Si-N cleavage reaction in the SiN_x wet etch by aqueous H₃PO₄ (model cluster Si(NHSiH₃)F₂-NHSiH₃), extra explicit waters: 3, etchant: 1 M, mechanism: associative by ωB97M-V/SMD//B3LYP-D4 (remark: this method missed its lab check) => electronic energy of the first intermediate relative to the separated reactants (adduct) -39.8 kJ/mol